Calculated properties

With HSE06, we obtain for tetragonal LaPd₄Rh₂ (I4/mmm, tetragonal) an atomic volume of 17 Å3/atom. Calculations on rhombohedral CrVZr₂ (R3̄m, rhombohedral) (on the lattice of Zr2VMo) with HISS yield a total magnetic moment per atom of 0.5 Bohr magnetons per atom.